Simulation summary

[r2SCAN with HSE06 band edges] CaIn2S4 (calcium indium sulfide) in Cccm, orthorhombic, Vac_Ca defect, growth conditions giving the lowest defect formation energy: formation energy at the VBM for charge state 0 = 2.00 eV, formation energy at the VBM for charge state -2 = 4.14 eV